Simulation summary

Q: What does PW91 give for a sheet of ZnSc2S4 (on the lattice of ZnAl2S4)?
A: The N(E) within ~0.2 eV of EF is 0.344 states/eV per atom.

Task: estimate the PBEsol result for orthorhombic ordered PdGe0.5Si0.5 (Pmc21, #26) (remark: doubtful).
Answer: N(E) within ~0.2 eV of EF 0.245 states/eV per atom

Q: What does PBEsol give for cubic Al3N4Ti (Pm-3m, #221)?
A: The N(E) within ~0.2 eV of EF is 0.167 states/eV per atom.

Task: estimate the r2SCAN result for trigonal CGeSi4 (P3m1, #156).
Answer: N(E) within ~0.2 eV of EF 0.066 states/eV per atom

Q: What does PBE give for trigonal C3Ge2Pb4Sn (P3m1, #156)?
A: The N(E) within ~0.2 eV of EF is 0.389 states/eV per atom.

Task: estimate the PBEsol result for B2 AlCo (Pm-3m, #221) (in the unit cell of CoFe).
Answer: N(E) within ~0.2 eV of EF 0.388 states/eV per atom and maximum local spin moment 0.000 Bohr magnetons

Q: What does r2SCAN give for CaMgHfGe2 (Cmmm) (-2% biaxial strain in the (001) plane)?
A: The N(E) within ~0.2 eV of EF is 0.232 states/eV per atom.

Task: estimate the r2SCAN result for rhombohedral LaNi2Si (R-3m, #166) (+3.38% [0001]/[11-20] shear strain).
Answer: N(E) within ~0.2 eV of EF 0.602 states/eV per atom, ⟨vF⟩ 4.611 10⁵ m/s, E(ε) − E(0) 0.596 meV/atom and shear stress 0.367 GPa

Q: What does PBEsol give for rhombohedral AgSn (R-3m, #166) (in the unit cell of AgAl)?
A: The N(E) within ~0.2 eV of EF is 0.303 states/eV per atom.

Task: estimate the PBE result for orthorhombic C4NbTi3 (Pmmm, #47) (under biaxial strain of -1.2% in the (001) plane) (remark: doubtful: the k-mesh, or the interpolation on it, may be too coarse).
Answer: N(E) within ~0.2 eV of EF 0.240 states/eV per atom

Task: estimate the PBEsol result for trigonal AsMnMoP (P3m1, #156) (remark: not the ground state).
Answer: N(E) within ~0.2 eV of EF 0.594 states/eV per atom, ⟨vF⟩ 3.265 10⁵ m/s, spin polarisation of the electronic states near the Fermi level 3.10 % and maximum local spin moment 1.850 Bohr magnetons

Task: estimate the PBEsol result for rhombohedral LaY (R-3m, #166).
Answer: N(E) within ~0.2 eV of EF 1.195 states/eV per atom and ⟨vF⟩ 3.508 10⁵ m/s